Computed values

We ran DFT-r2SCAN on interstitial oxygen in amorphous gallium zinc oxide (Ga:Zn = 2:1) (charge -1, with O bonded to Ga at 1.96 Å, Zn at 2.00 Å, Ga at 2.11 Å, Zn at 2.38 Å) (remark: a learned potential made the glass) and found that its q_Bader of that O is -1.15 e.